| compound | case | theory | remark | result |
|---|---|---|---|---|
| TeZn | Al substituting for Zn, minimum-energy configuration at every charge state | HSE06 | not checked against measurements | principal value of the isotropic elastic dipole tensor, P, for q = +1 and E$_{F}$ = E$_{VBM}$ (positive = expansive) 1.8 eV |
| GaP | Cd substituting for Ga, minimum-energy configuration at every charge state | DD-r²SCAN | not checked against measurements | principal value of the isotropic elastic dipole tensor, P, for q = -1 and E$_{F}$ = E$_{VBM}$ (positive = expansive) 5.0 eV |
| Ge | substitutional In atom paired with a substitutional P atom, minimum-energy configuration at every charge state | r²SCAN | - | diagonal component of the isotropic elastic dipole tensor, P$_{11}$ = P$_{22}$ = P$_{33}$ (charge state 0, positive for lattice expansion) 2.9 eV |
| cubic SZn | Ti substituting for Zn, minimum-energy configuration at every charge state | r²SCAN | not checked against measurements | principal value of the isotropic elastic dipole tensor, P, for q = +2 and E$_{F}$ = E$_{VBM}$ (positive = expansive) 6.6 eV |